Calculated properties

Task: estimate the PBE0-D3(BJ)//ωB97X-D3(BJ) result for the gas-phase dissociative electron attachment e⁻ + C6F6 → C6F5⁻ + F (parent molecule: hexafluorobenzene) (remark: not checked against measurements).
Answer: E_th (thermochemical, 0 K) 2.16 eV

Q: What does RPBE//r²SCAN+rVV10 give for the reaction Zn(NMe3)2* + 2 F* → Zn vacancy + ZnF2(NMe3)2(g) at a top Zn atom (originally bonded to 4 F and 1 O) on fluorine-passivated wurtzite ZnO(10-10) with 11.9 fluorine atoms per nm² (A = 1.34 nm² per surface cell) (remark: not checked against measurements; a state may be metastable; the surface is metastable, as it has a lower form)?
A: The desorption energy of the etching product is 0.09 eV.

Task: estimate the r2SCAN result for Sr on Ta's site in B-Ta2O5 (space group C2/c).
Answer: Sr–O nearest-neighbour bond length for charge +3 2.29 Å, strontium displacement from the lattice site in the +3 charge state 0.42 Å, Sr–O nearest-neighbour bond length for charge +1 2.27 Å, strontium displacement from the lattice site in the +1 charge state 0.46 Å, Sr–O nearest-neighbour bond length for charge -1 2.30 Å and strontium displacement from the lattice site in the -1 charge state 0.48 Å

Q: What does PBEsol give for interstitial B at the Σ5 (310)[001] symmetric tilt grain boundary in bcc Mo (one B atom per 0.31 nm² of boundary, pulled along its normal at 0 K with the lateral lattice held, 52-site bicrystal 5.2 Å across at its narrowest with boundaries 13 Å apart) (remark: not checked against measurements; too small to tell from the scatter between runs)?
A: The ideal tensile strength change Δσ_max/σ_max(clean GB) is 6.9 %.

Q: What does r²SCAN+rVV10 give for the reaction Sn (second layer) + Ge (top layer) → Sn (top layer) + Ge (second layer) (direct exchange between the top two layers; the two bonded atoms swap places directly, with no adatom or vacancy to help) on clean Si(001)-2x1, Ge top layer (lateral cell area of 2.36 nm²) (remark: not checked against measurements; a bare dimer is flat rather than buckled in some state)?
A: The E_rxn is -0.27 eV and the reaction energy for forming the product at the most favorable site found is -0.39 eV.

Task: estimate the r2SCAN result for a Zn atom (bonded to 4 O; 3.75 Å from the defect) at an O vacancy holding one H (charge +1; as H on metal; the missing O was bonded to 1 In, 1 Ga and 2 Zn; nearest metals Zn at 1.9 Å, In at 2.0 Å, Ga at 2.9 Å, Zn at 3.5 Å and Zn at 3.6 Å) in amorphous In-Ga-Zn oxide (In:Ga:Zn = 5:1:6) (remark: not checked against measurements; a learned potential made the glass; includes a lasting rearrangement of the glass; without the cell's charged background, about 0.2 eV higher per unit of positive charge; with the core hole its sign may differ).
Answer: Zn 1s binding energy shift in the initial-state approximation, relative to the Zn mean in the pristine film -0.02 eV and initial-state contribution to the Zn 1s binding energy shift, referenced to the same atom with no defect present 0.22 eV

Task: estimate the HSE06 result for C on O's site next to N on O's site in β-Ga2O3 (space group C2/m) (in its lowest form at each charge) (remark: not checked against measurements).
Answer: shift of the defect formation energy on -1.5% hydrostatic volume change, q = +3, Fermi level pinned at the valence band maximum 176 meV, shift of the defect formation energy on +1.5% hydrostatic volume change, q = +3, Fermi level pinned at the valence band maximum -186 meV, formation energy at -2% (001) biaxial strain relative to the unstrained crystal, charge state +3, Fermi level at the valence band maximum 130 meV, formation energy at +2% (001) biaxial strain relative to the unstrained crystal, charge state +3, Fermi level at the valence band maximum 133 meV, change in defect formation energy at -1% strain under uniaxial stress along [100], charge state +3, Fermi level at the VBM -71 meV and change in defect formation energy at +1% strain under uniaxial stress along [100], charge state +3, Fermi level at the VBM 74 meV

Task: estimate the PBEsol on r²SCAN+rVV10 geometries result for r-TiO2 (rutile phase) ((101) film clamped to the lattice of SnO2, space group Pc, the ideal rutile cell's axes) (remark: this method missed its lab check).
Answer: high-frequency dielectric constant along a 6.49, ion-clamped dielectric constant along b 6.49 and optical-frequency dielectric constant for E ∥ c 8.22

Task: estimate the r²SCAN+rVV10//rev-vdW-DF2 result for IrF(ads) → Ir(ads) + F(ads) on mixed Al/Ir-terminated IrAl(110) (remark: the same calculation in rev-vdW-DF2 missed its lab check).
Answer: intrinsic activation energy of the surface step, from the adsorbed reactant 1.05 eV

Task: estimate the rev-vdW-DF2 result for CH2NCH2CH2N on Al/Ni-terminated NiAl(110).
Answer: nearest-neighbour C_ads–Al_surf distance 2.03 Å, nearest-neighbour N_ads–Al_surf distance 1.90 Å, nearest-neighbour N_ads–Ni_surf distance 1.99 Å, longest C-N bond length in the adsorbate 1.48 Å and C-C bond length of the adsorbed species 1.53 Å

Q: What does HSE06-D3//r²SCAN+rVV10 give for hexafluoroacetylacetone (enol) adsorbed on amorphous Si2N2O with 1.7 NH2, 3.4 OH and 3.4 NH per nm² (coverage 0.85 per nm², intact) (remark: not checked against measurements; one small patch, and a learned potential made the glass; the surface is metastable, as it has a lower form; at best metastable, as a reacted form is lower in r2SCAN+rVV10)?
A: The adsorption energy (negative if bound) is -0.78 eV.

Q: What does PBEsol on HSE06 geometries give for a pair made of substitutional Zn and substitutional Ga (ZnSi–GaSi) in diamond cubic silicon (charge 0, spin 1/2, about Cs symmetry, nucleus: Si with 4 Si at 2.35 to 2.36 Å, 2.35 Å from the atom with the most spin, mean of 2 alike) (remark: probably depends on the cell's size; the isotropic part lacks core polarization)?
A: The isotropic ²⁹Si hyperfine parameter A_iso is -2.16 MHz and the anisotropic ²⁹Si hyperfine constant b (A∥ = a + 2b) is -3.11 MHz.

Q: What does rev-vdW-DF2 give for the band of the N-C stretch of CH3 bonded to N (mixed with the C-C stretch of CH3 bonded to C; the 2nd highest in wavenumber of 3 such; one mode per cell) at the reacting site after the step N-H* + Hf(NEtMe)4 → N-Hf(NEtMe)3* + HNEtMe on β-Si3N4(0001) with 6.0 NH2 and 6.0 NH per nm² (1.5 nm² cell) (remark: the product may have lower forms)?
A: The mean bond length ⟨r⟩ of the stretching bonds is 1.456 Å.

Q: What does HSE06 give for beta-molybdenum monoboride (space group Cmcm) (remark: not checked against measurements)?
A: The product of bulk resistivity and electron mean free path for current along a, with constant mean free path is 9.90 ×10⁻¹⁶ Ω m², the (ρ₀λ)_b, constant mean free path is 8.34 ×10⁻¹⁶ Ω m², the c-axis ρ₀λ figure of merit in the constant-mean-free-path approximation is 5.54 ×10⁻¹⁶ Ω m² and the product of bulk resistivity and electron mean free path, averaged over current directions, with constant mean free path is 7.47 ×10⁻¹⁶ Ω m².

Q: What does optB86b-vdW on r²SCAN geometries give for W diffusion via vacancies in Ti5Si3 (pentatitanium trisilicide) (space group P63/mcm) (substitutional on the Ti site, paired with a Ti vacancy, chemical potentials limited by the elemental phases or spontaneous vacancy formation, competing compounds neglected) (remark: the same calculation in r2SCAN missed its lab check; diffusion in real samples may be far faster)?
A: The activation energy of diffusion with equilibrium vacancies, Ti-rich is 5.82 eV and the activation energy of diffusion with equilibrium vacancies, Si-rich is 4.58 eV.

Q: What does rev-vdW-DF2 give for SiH3Cl adsorbed on Si-terminated hexagonal MoSi2(10-11)?
A: The intramolecular Si–H bond length of the adsorbed species is 1.49 Å and the intramolecular Si–Cl bond length of the adsorbed species is 2.08 Å.